DFT results

When diffusion of the pair of substitutional Mg and a vacancy on Al sites in bulk θ-CuAl2 is calculated with r2SCAN (remark: not checked against measurements), the migration barrier E_m is 1.03 eV.
When the reaction CH3* → CH2* + H* on Si-terminated PtSi(011) (axes b < a < c) precovered with 15.8 Si per nm² (1.58 nm² cell) is calculated with rev-vdW-DF2 (remark: this method missed its lab check on clean surfaces' barriers; the surface itself rearranges; the layer rearranges into a lower form than its reference; an adsorbed state may be short-lived; the barrier may be too high, as the path starts above the reactants' lowest state; the search may have missed a lower arrangement of the layer), the reverse reaction barrier with respect to separately adsorbed products is 2.09 eV.
We ran r²SCAN+rVV10 on the reaction O-Mg(C5H5)* + N2H4 → O-Mg(NHNH2)* + CpH (co-reactant's ligand exchange; following O-H* + MgCp2 → O-Mg(C5H5)* + CpH; the grafted Mg is bonded to one O and one OH of the surface) on hydroxylated α-cristobalite SiO₂(101) (single silanols, 4.9 OH/nm²) (A_cell = 1.63 nm²) and found that its Hirshfeld partial charge of the reacting N at the TS is -0.21 e and its Hirshfeld partial charge of the reacting H at the TS is 0.05 e.
We ran LDA on a bilayer of GaSe-type GaInS2 (S-Ga-In-S from the bottom) on GaSe in AbbA AbbA stacking (sites lettered from the bottom, anions in capitals, strained to a common lattice) (remark: not checked against measurements) and found that its E − E(AbbA BccB) is 62.53 meV per unit cell, its vertical separation between the closest atomic planes of neighboring layers is 3.773 Å and its ΔV (top vacuum − bottom vacuum) is -346.2 mV.
We ran r²SCAN on HSE06 geometries on the complex formed by interstitial Li and an Ag-on-Zn substitution (Liᵢ–Ag_{Zn}) in ZnO (charge +1, spin 1/2, about Cs symmetry, nucleus: Zn with 4 O at 1.95 to 1.99 Å, 2.97 Å from the atom with the most spin, mean of 2 alike) and found that its eQV_zz/h (⁶⁷Zn) is -7.24 MHz and its local spin population from Voronoi analysis is 0.008 electrons.
When wurtzite AlN with Mg on 25% of the cation sites and Hf on 25% of the cation sites, with the dopants filling adjacent basal planes in turn (stress-free, Al24Mg12Hf12N48 cell) is calculated with PBEsol (remark: the same calculation in r2SCAN+rVV10 missed its lab check), the ε_∞,⊥ is 5.57 and the high-frequency dielectric constant parallel to the c axis is 5.64.
When the Mn-F complex (substitutional Mn and off-center substitutional F on two Co sites) in Co (space group Fm3̄m) (separated by 3.76 Å, their lattice sites by 4.30 Å, 2 host atoms adjacent to both, 4 Co around F, 108-site supercell) is calculated with PBEsol on rescaled r²SCAN geometries (remark: the same calculation in r2SCAN missed its lab check on indium's pairs in Cu and Ag; may include binding to the vacancy beside F), the binding energy (positive for attraction) is 0.008 eV.
We ran HSE06 on an O vacancy near the interface of Al2O3 on In-terminated InP(001) (1.1 Å into the amorphous Al2O3 from interface 1, the upper cation-terminated (001) face of InP against Al2O3, at a site bonded to 2 Al + 1 In) (remark: one site in one model; a lower structure may be missing; this method missed its lab check) and found that its E(+2/+1) − E_V, with E_V of InP is 0.97 eV, its E_c − E(+2/+1), InP is 0.35 eV, its E(+2/+1) − E_V, with E_V of amorphous Al₂O₃ is 2.63 eV and its E_CBM(a-Al₂O₃) − ε(+2/+1) is 2.81 eV.